{"formula": "ordered Mg0.5Zn0.5O", "sg": "Pmc21, orthorhombic", "case": "Ru at an interstitial site, ordered alloy", "xc": "DD-RSH-CAM", "remark": "a lower state may be missing; less sure for a partly filled d or f shell; the host's gap may be too wide; this method missed its lab check", "transition level (4+/3+) above E_v [eV]": 1.49, "transition level (4+/3+) below E_c [eV]": 4.24, "triple donor level (3+/2+) above E_v [eV]": 2.39, "triple donor level (3+/2+) below E_c [eV]": 3.34}
{"formula": "interstitial Tl atom in fluorinated silicate glass (SiOF) containing 7% F", "case": "ground-state site in each structural model, averaged over models", "xc": "DD-PBE0 on r2SCAN geometries", "remark": "not checked against measurements; the glass is a bond-switching model", "donor level (+/0) above E_v [eV]": 8.23}